Computed values

Compound, Symmetry, System, Method, Remark, Result
L12 MgAg₃, "Pm3̄m, no. 221", -, DFT (PBEsol), -, average electron speed at the Fermi level 12.61 10⁵ m/s; direction-averaged Drude plasma frequency 8.647 eV; directionally averaged resistivity–mean free path product 8.595 10⁻¹⁶ Ω m²
Al₃Rh, "Pm3̄m, no. 221", -, optB88-vdW, doubtful, average electron speed at the Fermi level 5.834 10⁵ m/s
CsCl-type MoTa, -, -, MS2, doubtful, average electron speed at the Fermi level 8.044 10⁵ m/s
hcp Zn, P63/mmc, at 12 GPa, DFT (PBEsol), doubtful, average electron speed at the Fermi level 14.12 10⁵ m/s
NiAgCu2, I4/mmm, -, DFT (PBE), -, average electron speed at the Fermi level 5.556 10⁵ m/s
CrB-type yttrium monosilicide, -, -, DFT (PBE), doubtful, average electron speed at the Fermi level 4.283 10⁵ m/s
SnCa, "Cmcm, no. 63", -, r2SCAN meta-GGA, doubtful, average electron speed at the Fermi level 4.006 10⁵ m/s
ReW, "Pm3̄m, no. 221", -, r2SCAN meta-GGA, doubtful, average electron speed at the Fermi level 6.445 10⁵ m/s
MoPt, Pmma, -, PW91+SOC, -, average electron speed at the Fermi level 3.555 10⁵ m/s
breithauptite (nickel monoantimonide), "P6₃/mmc, no. 194", -, DFT-LDA, doubtful, average electron speed at the Fermi level 6.116 10⁵ m/s
Sn₂CuAg, "Pmm2, no. 25", -, DFT (PBE), doubtful, average electron speed at the Fermi level 9.308 10⁵ m/s
L12 Pt₃Sc, -, -, optB88-vdW, doubtful, average electron speed at the Fermi level 3.839 10⁵ m/s